Crystal, Space group, Method, m_h* (∥ a) [m_e], Hole effective mass along b [m_e]
LiNd2HO3, Immm, r²SCAN, 0.62, 0.64